EV93 predicts that a neutral F vacancy in Fr3IrF6 (space group Fm-3m, #225) (periodic cell with 30 atoms) has a M_tot per cell of 1.064 Bohr magnetons.

r²SCAN+rVV10 gives Mg at the Ge position (site 1 of 2) in germanium disulfide (space group Fdd2, #43) (on 1 of 12 sublattice sites) a M_tot per cell of 2 Bohr magnetons and a maximum site-projected spin moment of 0.326 Bohr magnetons.

vdW-DF-C09 gives P at the S position (next to 1 Cr and 2 In) in a sheet of InCrS3 (on 1 of 12 sublattice sites) a M_tot per cell of 11 Bohr magnetons and a maximum site-projected spin moment of 3.010 Bohr magnetons.

PBEsol+D3(BJ) gives Se at the Br position in ordered CsCl0.75Br0.25 (space group Pm-3m, #221) (on 1 of 4 sublattice sites) a M_tot per cell of 1 Bohr magnetons and a maximum site-projected spin moment of 0.753 Bohr magnetons.